First-principles data

Calculations on the reaction O-Ta(NMe2)4* + H2O → O-Ta(NMe2)3(OH)* + HNMe2 (co-reactant's ligand exchange; following O-H* + Ta(NMe2)5 → O-Ta(NMe2)4* + HNMe2; the grafted Ta is bonded to one O of the surface) on hydroxylated α-Al2O3 (0001) with a bridging OH density of 15.3 nm⁻² (1.37 nm² cell) with r²SCAN+rVV10 yield a TS bond length of the new H-N bond of 1.60 Å, a TS bond length of the new Ta-O bond of 2.19 Å, a saddle-point distance R(O···H) of the bond broken in the reaction of 1.05 Å, a saddle-point distance R(Ta···N) of the bond broken in the reaction of 2.26 Å and an imaginary wavenumber of the transition state (lower limit) of 274 cm^-1.
Calculations on the reaction NH2* + N2H4 → NHNH2* + NH3 (surface group's replacement) on GaN(10-10) fully covered by NH2 on the top Ga sites and H on the top N sites, one per site (0.99 nm² cell) with r²SCAN+rVV10 yield a d(H–N) at the TS (bond formed) of 1.09 Å, a d(Ga–N) at the TS (bond formed) of 2.37 Å, a transition-state interatomic distance of the N–H bond broken in the reaction of 1.53 Å, a transition-state interatomic distance of the Ga–N bond broken in the reaction of 2.10 Å and a lower bound on ν‡ (imaginary mode, absolute value) of 214 cm^-1.